Simulation summary

When NH3F [R-3m, #166] is calculated with r2SCAN+rVV10, the formation energy is -0.9 eV per atom.
When MgSbAs [I212121, #24] is calculated with HSE06, the formation energy is -0.3 eV per atom.
We ran r2SCAN+rVV10 on BeAl2Se4 [Fd-3m, #227] and found that its formation energy is -0.9 eV per atom.
When LiBaCl3 [P4/mbm, #127] is calculated with HSE06, the formation energy is -2.4 eV per atom.
We ran r2SCAN+rVV10 on CaLu2Se4 [I41/amd] and found that its formation energy is -2.1 eV per atom.
When Fe3ZnAl2 [C2/m, #12] is calculated with r²SCAN, the formation energy is -0.2 eV per atom.
When TiNF [P4/nmm] is calculated with r2SCAN+D4, the formation energy is -2.4 eV per atom.
We ran r2SCAN+rVV10 on BaMgSb2 [I4/mmm] and found that its formation energy is -0.9 eV per atom.
When La2TaON3 [I4mm, #107] is calculated with r²SCAN, the formation energy is -2.1 eV per atom.
When CuZnAl [P-3m1, #164] is calculated with r²SCAN, the formation energy is 0.0 eV per atom.
When CsAu4 [P-6m2] is calculated with r²SCAN, the formation energy is -0.1 eV per atom.
We ran r²SCAN on RuRhAs2 [Pmn21, #31] and found that its formation energy is -0.5 eV per atom.